Simulation summary

crystal & symmetry & functional & result \\
\hline
CrRhO4 & I41md & r2SCAN+U & field gradient Vzz (Cr) -5.16 ×10²¹ V/m²; field gradient's asymmetry (Cr) 0.21; quadrupole coupling size (Cr) 18.7 MHz; highest NQR line (Cr) 9.43 MHz; field gradient Vzz (Rh) -6.55 ×10²¹ V/m²; field gradient's asymmetry (Rh) 0.87 \\
SrIn3Al & I4mm & r2SCAN & field gradient Vzz (Sr) 1.54 ×10²¹ V/m²; field gradient's asymmetry (Sr) 0.00; quadrupole coupling size (Sr) 11.4 MHz; highest NQR line (Sr) 1.89 MHz; field gradient Vzz (Al) -0.76 ×10²¹ V/m²; field gradient's asymmetry (Al) 0.00 \\